Simulation summary

Calculations on a Zn atom (bonded to 4 O at 1.94 to 2.03 Å) in amorphous InGaZnO4 with a low mass density of 4.75 g cm⁻³ (defect-free, quenched sample 4) with HSE06 on r²SCAN geometries (remark: such values missed their lab check; a learned potential made the glass) yield a ⁶⁷Zn NMR quadrupolar coupling parameter C_Q of 43.2 MHz. With LAK on r²SCAN geometries, we obtain for a Zn atom (bonded to 4 O; to 5 O without the defect; 2.25 Å from the defect) at an O vacancy (charge 0; the missing O was bonded to 1 In, 1 Ga and 2 Zn; nearest metals In at 1.5 Å, Zn at 2.2 Å, Zn at 2.3 Å, Ga at 2.7 Å and Zn at 3.5 Å) in amorphous InGaZnO_x (In/Ga/Zn molar ratio 1/1/2) (remark: such values missed their lab check; a learned potential made the glass) a ⁶⁷Zn NMR quadrupolar coupling parameter C_Q of -21.9 MHz. Calculations on a Zn atom (bonded to 4 O; 2.38 Å from the defect) at interstitial H (charge -1; as a hydroxyl; nearest metals Zn at 2.4 Å, Ga at 2.5 Å, Ga at 2.6 Å, In at 2.8 Å and Ga at 2.8 Å) in amorphous InGaZnO_x (In/Ga/Zn molar ratio 2/1/2) with LAK on r²SCAN geometries (remark: such values missed their lab check; a learned potential made the glass; the structure isn't a minimum in HSE06; it may ionize in a larger cell; metals trap two of the electrons, and in HSE06 such forms are almost never as stable as charge +1; includes a lasting rearrangement of the glass) yield a ⁶⁷Zn NMR quadrupolar coupling parameter C_Q of 28.2 MHz. With LAK on r²SCAN geometries, we obtain for a Zn atom (bonded to 4 O at 1.94 to 2.08 Å) (the higher in coupling of 2 such) in amorphous In-Zn-O with In:Zn = 1:3 (defect-free, quenched sample 4) (remark: such values missed their lab check; a learned potential made the glass) a ⁶⁷Zn NMR quadrupolar coupling parameter C_Q of 28.3 MHz. Calculations on a Zn atom (bonded to 4 O; 2.63 Å from the defect) at interstitial H (charge -1; as a hydroxyl; nearest metals Ga at 2.3 Å, Ga at 2.4 Å, Zn at 2.6 Å, Zn at 2.6 Å and Zn at 2.6 Å) in amorphous In-Ga-Zn oxide (In:Ga:Zn = 2:1:1) with HSE06 on r²SCAN geometries (remark: such values missed their lab check; a learned potential made the glass; it may ionize in a larger cell; metals trap two of the electrons, and in HSE06 such forms are almost never as stable as charge +1) yield a ⁶⁷Zn NMR quadrupolar coupling parameter C_Q of -21.6 MHz. With DFT-r2SCAN, we obtain for a Zn atom (bonded to 4 O; 2.53 Å from the defect) at interstitial H (charge -1; as H on metal; nearest metals Ga at 1.8 Å, In at 1.8 Å, Zn at 2.5 Å, In at 2.8 Å and Ga at 2.8 Å) in amorphous In-Ga-Zn oxide (In:Ga:Zn = 4:2:3) (remark: such values missed their lab check; a learned potential made the glass; usually not the lowest form at this charge) a ⁶⁷Zn NMR quadrupolar coupling parameter C_Q of -40.6 MHz and an EFG tensor asymmetry of 0.48. Calculations on a Zn atom (bonded to 4 O; 3.81 Å from the defect) at an O vacancy holding one H (charge +1; as H on metal; the missing O was bonded to 2 In and 2 Zn; nearest metals Zn at 2.0 Å, In at 2.3 Å, Zn at 2.4 Å, In at 2.5 Å and Zn at 2.9 Å) in amorphous In-Ga-Zn oxide (In:Ga:Zn = 5:1:6) with LAK on r²SCAN geometries (remark: such values missed their lab check; a learned potential made the glass) yield a ⁶⁷Zn NMR quadrupolar coupling parameter C_Q of 17.5 MHz. With DFT-r2SCAN, we obtain for a Zn atom (bonded to 5 O; 3.30 Å from the defect) at an O vacancy holding two H (charge +2; as one H on metal and a hydroxyl; the missing O was bonded to 1 In, 1 Ga and 1 Zn; nearest metals Ga at 2.1 Å, Zn at 2.5 Å, In at 2.7 Å, Zn at 3.3 Å and Ga at 3.5 Å) in amorphous InGaZnO_x (In/Ga/Zn molar ratio 1/3/6) (remark: such values missed their lab check; a learned potential made the glass) a ⁶⁷Zn NMR quadrupolar coupling parameter C_Q of 22.3 MHz and an EFG tensor asymmetry of 0.22.